Simulation summary

At the DFT (r2SCAN) level, O4PSc (space group Cmcm, #63) shows a shear modulus of elasticity of 65.3 GPa, a modulus of elasticity in tension of 161 GPa, a ν of 0.24, a ρ_calc of 3.29 g cm⁻³, a bulk modulus (K) of 95.7 GPa and an A^U of 0.57. In the lab, O4PSc (tetragonal, I41/amd) shows a density of 3.7 g/cm³.